## CsCl-type MgSc
linear response in PBEsol results
electron-phonon coupling λ: 0.33

## SrSn3 in R-3m
DFT (r2SCAN) results
formation energy: -0.39 eV per atom

## SbOBr in Pnma
hybrid DFT (HSE06) results
calculated band gap: 2.62 eV

## Ca2OF2 in P-3m1
DFT (r2SCAN) results
calculated least direct gap: 5.72 eV

## AgKTe in P6_3/mmc
r2SCAN+rVV10 results
calculated least direct gap: 0.98 eV

## CsYZnSe3 in Cmcm, element: Cs
PBEsol, harmonic results
root-mean-square displacement of Cs along one axis at 298 K by PBEsol: 0.165 Å

## SnGa2InZn in I4mm
DFT (r2SCAN) results
formation energy: 0.10 eV per atom

## BaS2O3 in Pnma
hybrid DFT (HSE06) results
net magnetic moment: 0.00 μB per atom

## PdRbH2 in P4/mmm
DFT (r2SCAN) results
formation energy: -0.24 eV per atom

## Li2BeSi in F-43m
DFT (r2SCAN) results
formation energy: -0.17 eV per atom

## KCdTl in Imma
a learned potential, on a structure that the potential relaxed and DFT didn't results
volume by a learned potential, on a structure that it relaxed and DFT didn't: 30.19 Å³ per atom
formation energy by a learned potential, on a structure that it relaxed and DFT didn't: -0.079 eV per atom
energy above rivals by a learned potential, on a structure that it relaxed and DFT didn't: 47 meV per atom

## RbN4Br in I4/mmm
hybrid DFT (HSE06) results
calculated band gap: 4.09 eV

## MgPd2Cu in Fm-3m
DFT (r2SCAN) results
shear modulus: 53 GPa
Young's modulus: 142 GPa

## chalcopyrite CuBSe2
hybrid DFT (HSE06) results
calculated least direct gap: 2.38 eV
density: 5.68 g/cm³

## SrP in P-62m
DFT (r2SCAN) results
density-of-states mass of the electrons: 0.517 mₑ
electron mass in the lightest direction: 0.14 mₑ
electron mass in the heaviest direction: 1.09 mₑ
electrons' distance to the next band at their edge: 0.45 eV
density-of-states mass of the holes: 1.085 mₑ
hole mass in the lightest direction: 0.454 mₑ

## Bi2Te3 in C2/m
hybrid DFT (HSE06) results
calculated least direct gap: 0.74 eV
measured: Bi2Te3 (R-3m): smallest direct gap = 0.18 eV

## Na3TaO4 in P2/c
DFT (r2SCAN) results
volume: 12.0 Å³ per atom

## SiO2 in Cmc2_1
r2SCAN+rVV10 results
net magnetic moment: 0.00 μB per atom

## CaRbBr3 in Pnma, temperature: 300
Boltzmann equation in PET-MAD, on a structure that the potential relaxed and DFT didn't results
mean lattice thermal conductivity at 300 K by the Boltzmann equation in a learned potential: 0.60 W/(m K)
lattice thermal conductivity in its best direction at 300 K by the Boltzmann equation in a learned potential: 0.64 W/(m K)
lattice thermal conductivity in its worst direction at 300 K by the Boltzmann equation in a learned potential: 0.57 W/(m K)
ratio of the best direction's lattice thermal conductivity to the worst's at 300 K by the Boltzmann equation in a learned potential: 1.13
mean lattice thermal conductivity with one isotope of each element at 300 K by the Boltzmann equation in a learned potential: 0.61 W/(m K)
mean width of the phonons, as a share of their frequency, at 300 K by the Boltzmann equation in a learned potential: 7.8 %

## BaIr2Si2 in I4/mmm
DFT (r2SCAN) results
resistivity at 300 K of a square wire 8 nm wide in r2SCAN: 25.9 μΩ cm

## Co3Si in Fm-3m
DFT (r2SCAN) results
calculated band gap: 0.00 eV
measured: Co3Si (phase not stated): band gap = 0 eV (metallic, no gap)

## Nb3Na4SbO12 in R3c
DFT (r2SCAN) results
formation energy: -2.50 eV per atom

## NaAg in Pm-3m
DFT (r2SCAN) results
volume: 21.9 Å³ per atom

## AuCu3-type Tl3Yb
PBEsol with the coupling to phonons results
Sommerfeld coefficient γ: 9.05 mJ/(mol K²)